Calculated properties

Task: estimate the PET-OMat-S (machine-learned potential) result for MnIr2Ge (Fm-3m, no. 225) (in the unit cell of ZnIr2Ge).
Answer: C11 143.9 GPa, C12 228.8 GPa and C44 73.96 GPa